Simulation summary

1. K$_{4}$ZnP$_{2}$ [R-3m, rhombohedral], shear strain of +4.5% between the [0001] and [1-100] directions: HSE06@PBE calculated electronic band gap 1.62 eV
2. HfSTe, two-dimensional (2D) nanosheet, under an in-plane biaxial strain of -0.5%: PBE electronic DOS in a window of about ±0.2 eV centered on the Fermi energy 0.203 states/eV per atom, total energy per atom referenced to zero strain 0.557 meV per atom, avg. in-plane σ$_{2D}$ (tension > 0) -0.387 N/m
3. CoNi$_{3}$Si$_{8}$ [Pmmm, orthorhombic]: PBE (remark: doubtful) electronic DOS in a window of about ±0.4 eV centered on the Fermi energy 0.180 states/eV per atom
4. CdZn$_{2}$P$_{2}$ [P-42m, tetragonal]: PBEsol formation enthalpy 0.09 eV atom⁻¹